DFT results

wurtzite GaN (P6_3mc), Li replacing Ga (Li_{Ga})
functional: r²SCAN
remark: this charge state isn't settled
nearest-neighbor Li-N distance (charge state 0): 2.01 Å
Li dopant offset from the lattice site at q = 0: 0.03 Å

α-Si3N4, Li replacing Si (Li_{Si}), at the 6c position, 4 × N at ⟨d⟩ = 1.74 Å
functional: r²SCAN
remark: this charge state isn't settled
nearest-neighbor Li-N distance (charge state -1): 1.87 Å
Li dopant offset from the lattice site at q = -1: 1.13 Å
nearest-neighbor Li-N distance (charge state -2): 1.84 Å
Li dopant offset from the lattice site at q = -2: 0.16 Å
nearest-neighbor Li-N distance (charge state -3): 1.88 Å
Li dopant offset from the lattice site at q = -3: 0.05 Å

orthorhombic Si2CN4 (Aea2), Li interstitial defect (Li_{i})
functional: r²SCAN
nearest-neighbor Li-N distance (charge state +1): 2.18 Å